Computed values

trigonal MnSe (manganese monoselenide) [#164], (0001)-plane biaxial strain: -2% by hybrid DFT (HSE06) (remark: doubtful: the result may have an error that comes from the set-up or the analysis) => strong optical absorption onset E_onset at 10 μm⁻¹ 3.197 eV, R(589 nm) 19.68 %, index of refraction at 589 nm 2.594, index of refraction at 193 nm 2.478, extinction coefficient at 193 nm 1.234; vs expt.: unstrained MnSe (Fm-3m): refractive index = 2.83 (long-wavelength limit, n infinity)
trigonal Pt3 Si3 Ti2 Zr1 [#156], (0001)-plane biaxial strain: +2% by hybrid DFT (HSE06) => calculated band gap 1.60 eV